{"formula": "Si-N bond breaking in silicon nitride (modeled by the cluster Si(OH)₂F-NHSiH₃) by an aqueous etchant of HF plus H₃PO₄", "case": "explicit solvation by 3 extra waters, 1 molar etchant in preassociated form, associative channel", "xc": "LC-ωPBE-D3(BJ)/SMD//B3LYP-D4", "remark": "this method missed its lab check", "Gibbs energy of the third intermediate relative to the separated reactants (adduct, 25 °C) [kJ/mol]": -17.6, "Gibbs energy of the fourth transition state relative to the separated reactants (Si-N breaks, 25 °C) [kJ/mol]": 2.6, "Gibbs energy of the product complex relative to the separated reactants (25 °C) [kJ/mol]": -48.7}
{"formula": "the aqueous cleavage of the Ti-O bond of Ti(OH)3-OTi(OH)3 (a cluster model of TiO2) by HF2⁻ with NH4⁺", "case": "3 further explicit waters, etchant at 1 mol/L, its parts already together, a path on which the metal first binds the new group", "xc": "LC-ωPBE-D3(BJ)/SMD//B3LYP-D4", "remark": "this method missed its lab check; includes the metal's uptake of water; the metal may hold too few waters; forms with a further bridge, which can be much lower, were left out", "Gibbs energy of the third intermediate relative to the separated reactants (with the bond whole and a new group other than water on the metal, 25 °C) [kJ/mol]": -43.0, "Gibbs energy of the fourth transition state relative to the separated reactants (Ti-O breaks, 25 °C) [kJ/mol]": -12.6, "Gibbs energy of the product complex relative to the separated reactants (25 °C) [kJ/mol]": -26.1}
{"formula": "the aqueous cleavage of the Si-N bond of Si(NH2)2(OH)-NHSiH3 (a cluster model of silicon nitride) by HF", "case": "6 further explicit waters, etchant at 1 mol/L, associative path", "xc": "LC-ωPBE-D3(BJ)/SMD//B3LYP-D4", "remark": "this method missed its lab check", "Gibbs energy of the third intermediate relative to the separated reactants (adduct, 25 °C) [kJ/mol]": -50.5, "Gibbs energy of the fourth transition state relative to the separated reactants (Si-F forms, 25 °C) [kJ/mol]": -13.1, "Gibbs energy of the fourth intermediate relative to the separated reactants (adduct, 25 °C) [kJ/mol]": -63.0, "Gibbs energy of the fifth transition state relative to the separated reactants (H transfer, 25 °C) [kJ/mol]": -36.8, "Gibbs energy of the fifth intermediate relative to the separated reactants (adduct, 25 °C) [kJ/mol]": -35.8, "Gibbs energy of the sixth intermediate relative to the separated reactants (adduct, 25 °C) [kJ/mol]": -33.9}
{"formula": "the aqueous cleavage of the Zr-O bond of Zr(OH)3-OZr(OH)3 (a cluster model of ZrO2) by HF2⁻", "case": "no further explicit waters, etchant at 1 mol/L, a path on which the metal first binds the new group", "xc": "ωB97M-V/C-PCM//B3LYP-D4", "remark": "this method missed its lab check; includes the metal's uptake of water; the metal may hold too few waters; with so few waters the separated reactants lie too high, so the etchant seems too reactive; forms with a further bridge, which can be much lower, were left out", "Gibbs energy of the third intermediate relative to the separated reactants (with the bond whole and a new group other than water on the metal, 25 °C) [kJ/mol]": -136.2, "Gibbs energy of the fourth transition state relative to the separated reactants (Zr-O breaks, 25 °C) [kJ/mol]": -70.1, "Gibbs energy of the product complex relative to the separated reactants (25 °C) [kJ/mol]": -78.1}